DFT results

compound; case; method; remark; FS segregation energy with the solute in its most stable site on either fracture surface, substitutional site in bulk Mo as zero (negative = bound) [eV]
In-doped Σ9 (114)[11̄0] symmetric tilt grain boundary in bcc Mo; area per solute atom of 0.84 nm²; r²SCAN; not checked against measurements; -2.81